* BaNi₂P₂ (I4/mmm, tetragonal), under 4.5 GPa: r2SCAN+SOC density of states within about 0.2 eV of the Fermi level 0.670 states/eV per atom